Computed values

cleavage of the Si–N bond in the silicon nitride model cluster Si(NH2)(OH)2-N(SiH3)2 by aqueous HF2⁻ in the presence of NH4⁺, 3 further explicit waters, etchant at 1 mol/L, its parts already together, associative path | r2SCAN-D4/SMD//B3LYP-D4 (remark: this method missed its lab check; the change with temperature is unreliable; probably overstates the barrier, as another protonated group would leave first; ωB97M-V's Si-N barriers are far below those from measured etch rates) | log10 k (Eyring, per bond, k in s⁻¹, 80 °C, 1 M preassociated etchant) 7.8